Calculations on the gas-phase reaction VOCl3 + (CH3)2NNH2 → VO(CH3N(CH3)NH)Cl2 + HCl with ωB97M-V//ωB97X-D3(BJ) (remark: this method missed its lab check on activation energies) yield a H(TS) − H(separated reactants) at 298 K on the singlet (S = 0) surface of -13.2 kJ mol⁻¹. Calculations on the SiH2Cl + GeH3Cl abstraction channel of the gas-phase SiH2Cl2 + GeH3 reaction with CCSD(T)//ωB97X-D3(BJ) (remark: the same calculation in ωB97M-V missed its lab check on activation energies; its basis overbinds saddles with such heavy atoms, so the barrier is probably too low) yield an enthalpic barrier at 298 K from infinitely separated reactants along the doublet reaction path of 100.4 kJ mol⁻¹. Calculations on the homogeneous gas reaction SiH2Cl2 + SiHCl → SiH2ClSiHCl2 (bond insertion) with PBE0-D3(BJ)//ωB97X-D3(BJ) (remark: the same calculation in ωB97M-V missed its lab check on activation energies) yield a H(TS) − H(separated reactants) at 298 K on the singlet (S = 0) surface of -26.1 kJ mol⁻¹. With PBE0-D3(BJ)//ωB97X-D3(BJ), we obtain for the gas-phase protolysis Hf(CH3O)Cl3 + CH3OH → Hf(CH3O)2Cl2 + HCl (remark: the same calculation in ωB97M-V missed its lab check on activation energies; the saddle lies below the separated products) a H(TS) − H(separated reactants) at 298 K on the singlet (S = 0) surface of 4.3 kJ mol⁻¹. Calculations on the gas-phase oxidative addition Ir(C2H4)(acac) + CH3CH2I → Ir(C2H4)(C2H5)(acac)I (acac: acetylacetonate) with PBE0-D3(BJ)//ωB97X-D3(BJ) (remark: the same calculation in ωB97M-V missed its lab check on activation energies; backside and radical paths weren't searched) yield a H(TS) − H(separated reactants) at 298 K on the singlet (S = 0) surface of -54.4 kJ mol⁻¹. Calculations on the exchange reaction MoO2Br2(g) + Ga(CH3)3(g) → MoO2(CH3)Br(g) + Ga(CH3)2Br(g) with r²SCAN-D4//ωB97X-D3(BJ) (remark: not checked against measurements) yield a H(TS) − H(separated reactants) at 298 K on the singlet (S = 0) surface of -8.0 kJ mol⁻¹. Calculations on the gas-phase conversion of SnCl2 to Sn(SiCl3)Cl via silylation by SiHCl3 with release of HCl with ωB97M-V//ωB97X-D3(BJ) (remark: not checked against measurements) yield a H(TS) − H(separated reactants) at 298 K on the singlet (S = 0) surface of 141.5 kJ mol⁻¹. With r²SCAN-D4//ωB97X-D3(BJ), we obtain for gas-phase ligand exchange between SiH(CH3)2(N(CH3)2) and SiH4 to give SiH2(CH3)(N(CH3)2) and SiH3CH3 (remark: not checked against measurements) a H(TS) − H(separated reactants) at 298 K on the singlet (S = 0) surface of 243.9 kJ mol⁻¹. Calculations on the gas-phase protolysis SiBr4 + CH3CH(CH3)OH → SiBr3OCH(CH3)2 + HBr with r²SCAN-D4//ωB97X-D3(BJ) (remark: the same calculation in ωB97M-V missed its lab check on activation energies; part of the path wasn't followed, so the barrier may be higher) yield a H(TS) − H(separated reactants) at 298 K on the singlet (S = 0) surface of 39.7 kJ mol⁻¹. With ωB97M-V//ωB97X-D3(BJ), we obtain for the gas-phase ligand exchange SnH2(CH3)2 + BH3 → SnH3(CH3) + BH2CH3 (remark: not checked against measurements) a H(TS) − H(separated reactants) at 298 K on the singlet (S = 0) surface of 27.2 kJ mol⁻¹. Calculations on RuF5 + CH3OH → Ru(CH3O)F4 + HF (gas-phase protonolysis) with ωB97M-V//ωB97X-D3(BJ) (remark: this method missed its lab check on activation energies; the saddle lies below the separated products) yield a transition-state enthalpy relative to the free reactants at 298 K for the quartet pathway of -90.1 kJ mol⁻¹. With ωB97M-V//ωB97X-D3(BJ), we obtain for the exchange reaction SiH2I2(g) + Al(CH3)2Cl(g) → SiHClI2(g) + AlH(CH3)2(g) (remark: not checked against measurements; the saddle lies below the separated products) a H(TS) − H(separated reactants) at 298 K on the singlet (S = 0) surface of 76.9 kJ mol⁻¹. Calculations on the gas-phase protolysis TiF4 + PH3 → Ti(PH2)F3 + HF with CCSD(T)//ωB97X-D3(BJ) (remark: the same calculation in ωB97M-V missed its lab check on activation energies; its basis overbinds saddles with such heavy atoms, so the barrier is probably too low) yield a H(TS) − H(separated reactants) at 298 K on the singlet (S = 0) surface of 161.7 kJ mol⁻¹. Calculations on the gas-phase ligand exchange PtH2(MeCp)(CH3) + BH3 → PtH3(MeCp) + BH2CH3 with r²SCAN-D4//ωB97X-D3(BJ) (remark: not checked against measurements) yield a H(TS) − H(separated reactants) at 298 K on the singlet (S = 0) surface of 41.0 kJ mol⁻¹. Calculations on SiCl(CH3)2(OCH3) + CH3OH → SiCl(CH3)(OCH3)2 + CH4 (gas-phase protonolysis) with r²SCAN-D4//ωB97X-D3(BJ) (remark: the same calculation in ωB97M-V missed its lab check on activation energies) yield a H(TS) − H(separated reactants) at 298 K on the singlet (S = 0) surface of 141.0 kJ mol⁻¹. Calculations on the gas-phase protolysis Co(EtCp)2 + HCl → Co(EtCp)Cl + EtCpH (EtCpH: 1-ethylcyclopentadiene) with PW6B95-D3(BJ)//ωB97X-D3(BJ) (remark: the same calculation in ωB97M-V missed its lab check on activation energies; part of the path wasn't followed, so the barrier may be higher) yield a transition-state enthalpy relative to the free reactants at 298 K for the quartet pathway of 55.2 kJ mol⁻¹. Calculations on the gas-phase ligand exchange TaH3Cp2 + SiH2Cl2 → TaH2Cp2Cl + SiH3Cl with PW6B95-D3(BJ)//ωB97X-D3(BJ) (remark: not checked against measurements; part of the path wasn't followed, so the barrier may be higher) yield a H(TS) − H(separated reactants) at 298 K on the singlet (S = 0) surface of 59.0 kJ mol⁻¹. Calculations on the gas-phase oxidative-addition pathway from RhH(CO)3 + CH3CH2I to RhH(C2H5)I(CO)3 with PW6B95-D3(BJ)//ωB97X-D3(BJ) (remark: the same calculation in ωB97M-V missed its lab check on activation energies; backside and radical paths weren't searched) yield a H(TS) − H(separated reactants) at 298 K on the singlet (S = 0) surface of 111.0 kJ mol⁻¹. With PBE0-D3(BJ)//ωB97X-D3(BJ), we obtain for the gas-phase ligand exchange MoHCp(CO)3 + Al(CH3)3 → Mo(CH3)Cp(CO)3 + AlH(CH3)2 (remark: not checked against measurements) a H(TS) − H(separated reactants) at 298 K on the singlet (S = 0) surface of 169.1 kJ mol⁻¹. Calculations on the exchange reaction WH2(CH3)4(g) + SiH4(g) → WH3(CH3)3(g) + SiH3CH3(g) with CCSD(T)//ωB97X-D3(BJ) (remark: not checked against measurements; part of the path wasn't followed, so the barrier may be higher; its basis overbinds saddles with such heavy atoms, so the barrier is probably too low) yield a H(TS) − H(separated reactants) at 298 K on the singlet (S = 0) surface of 37.5 kJ mol⁻¹. Calculations on Ga(CH3)F2 + HF → GaF3 + CH4 (gas-phase protonolysis) with ωB97M-V//ωB97X-D3(BJ) (remark: this method missed its lab check on activation energies) yield a H(TS) − H(separated reactants) at 298 K on the singlet (S = 0) surface of 47.3 kJ mol⁻¹. Calculations on the gas-phase reaction Mo(MeCp)(CO)2(NO) + SiH(OSiH3)3 → MoH(CO)2(NO) + Si(OSiH3)3(cyclo[C(CH3)CHCHCHCH]) (second reactant: a molecular model of a hydride; surface modeled: silica) with PBE0-D3(BJ)//ωB97X-D3(BJ) (remark: not checked against measurements; the saddle lies below the separated products) yield a H(TS) − H(separated reactants) at 298 K on the singlet (S = 0) surface of 208.8 kJ mol⁻¹. With r²SCAN-D4//ωB97X-D3(BJ), we obtain for the gas-phase insertion TiBr4 + GeH2 → Ti(GeH2Br)Br3 (remark: the same calculation in ωB97M-V missed its lab check on activation energies) a H(TS) − H(separated reactants) at 298 K on the singlet (S = 0) surface of -34.6 kJ mol⁻¹. With PBE0-D3(BJ)//ωB97X-D3(BJ), we obtain for the gas-phase protolysis Ru(C2H5)Cp(CO)2 + PH3 → Ru(C2H5)(PH2)(CO)2 + CpH (remark: the same calculation in ωB97M-V missed its lab check on activation energies; the saddle lies below the separated products) a H(TS) − H(separated reactants) at 298 K on the singlet (S = 0) surface of 113.2 kJ mol⁻¹. With PBE0-D3(BJ)//ωB97X-D3(BJ), we obtain for the gas-phase protolysis Ti(N(CH3)2)2Cl2 + HI → Ti(N(CH3)2)2ClI + HCl (remark: the same calculation in ωB97M-V missed its lab check on activation energies) a H(TS) − H(separated reactants) at 298 K on the singlet (S = 0) surface of 24.8 kJ mol⁻¹. With CCSD(T)//ωB97X-D3(BJ), we obtain for B(CH3)(NH2)2 + NH3 → B(NH2)3 + CH4 (gas-phase protonolysis) (remark: the same calculation in ωB97M-V missed its lab check on activation energies) a H(TS) − H(separated reactants) at 298 K on the singlet (S = 0) surface of 210.1 kJ mol⁻¹. Calculations on RhCl3F3 + HCl → RhCl4F2 + HF (gas-phase protonolysis) with PBE0-D3(BJ)//ωB97X-D3(BJ) (remark: the same calculation in ωB97M-V missed its lab check on activation energies; a ground state's spin is unsure; a species has a lower, rearranged form) yield a transition-state enthalpy relative to the free reactants at 298 K for the quartet pathway of -12.8 kJ mol⁻¹. With ωB97M-V//ωB97X-D3(BJ), we obtain for Sn(CH3)4 + HBr → Sn(CH3)3Br + CH4 (gas-phase protonolysis) (remark: this method missed its lab check on activation energies) a H(TS) − H(separated reactants) at 298 K on the singlet (S = 0) surface of 76.1 kJ mol⁻¹. Calculations on the gas-phase protolysis RuF5 + (CH3)3CNH2 → Ru((CH3)3CNH)F4 + HF with PW6B95-D3(BJ)//ωB97X-D3(BJ) (remark: the same calculation in ωB97M-V missed its lab check on activation energies; spin-contaminated) yield an enthalpic barrier at 298 K from infinitely separated reactants along the doublet reaction path of -41.5 kJ mol⁻¹. With CCSD(T)//ωB97X-D3(BJ), we obtain for the gas-phase oxidative-addition pathway from PtCl2(CO)2 + HF to PtHCl2F(CO)2 (remark: the same calculation in ωB97M-V missed its lab check on activation energies; a far lower saddle may exist; its basis overbinds saddles with such heavy atoms, so the barrier is probably too low) a H(TS) − H(separated reactants) at 298 K on the singlet (S = 0) surface of 303.3 kJ mol⁻¹. With PBE0-D3(BJ)//ωB97X-D3(BJ), we obtain for GeH2(OCH3)2 + CH3OH → GeH(OCH3)3 + H2 (gas-phase protonolysis) (remark: the same calculation in ωB97M-V missed its lab check on activation energies) a H(TS) − H(separated reactants) at 298 K on the singlet (S = 0) surface of 128.6 kJ mol⁻¹. Calculations on the gas-phase protolysis TaI5 + CH3CH(CH3)OH → Ta(CH3CH(CH3)O)I4 + HI with PBE0-D3(BJ)//ωB97X-D3(BJ) (remark: the same calculation in ωB97M-V missed its lab check on activation energies) yield a H(TS) − H(separated reactants) at 298 K on the singlet (S = 0) surface of -14.6 kJ mol⁻¹.